Calculated properties

## Er-doped, O-deficient tetragonal ZrO2 (P42/nmc) with Er on 6.25% of cation sites and compensating vacancies on 1.56% of O sites, in-plane lattice fixed to the polar phase's (001) plane at 0% biaxial strain, most stable orientation of this phase, one Zr30Er2O63 special quasirandom structure
r²SCAN+rVV10 results
mean Z* of Er: 3.98 e
mean Z* of Zr: 5.39 e
mean Z* of O: -2.70 e

## monoclinic (P21/c) Hf0.5Zr0.5O2 with Er on 18.8% of the cation sites and compensating vacancies on 4.69% of the O sites, stress-free, one quasi-random Hf13Zr13Er6O61 cell
r²SCAN+rVV10 results
mean Z* of Er: 3.86 e
mean Z* of Hf: 5.12 e
mean Z* of Zr: 5.11 e
mean Z* of O: -2.56 e

## monoclinic (P21/c) Hf0.5Zr0.5O2 with Er on 6.25% of the cation sites and compensating vacancies on 1.56% of the O sites, clamped to the polar phase's (001) plane at 0% biaxial strain, in its own lowest orientation, one quasi-random Hf15Zr15Er2O63 cell
r²SCAN+rVV10 results
mean Z* of Er: 3.87 e
mean Z* of Hf: 5.14 e
mean Z* of Zr: 5.22 e
mean Z* of O: -2.59 e

## HfO2 with the monoclinic P21/c structure, Er acceptors on 12.5% of the cation sublattice, O-site vacancies (3.12%) providing charge compensation, zero external stress, random alloy modelled by one Hf28Er4O62 SQS
r²SCAN+rVV10 results
mean Z* of Er: 3.87 e
mean Z* of Hf: 5.07 e
mean Z* of O: -2.54 e

## ZrO2 with the monoclinic P21/c structure, Er acceptors on 6.25% of the cation sublattice, O-site vacancies (1.56%) providing charge compensation, zero external stress, random alloy modelled by one Zr30Er2O63 SQS
r²SCAN+rVV10 results
mean Z* of Er: 3.89 e
mean Z* of Zr: 5.26 e
mean Z* of O: -2.63 e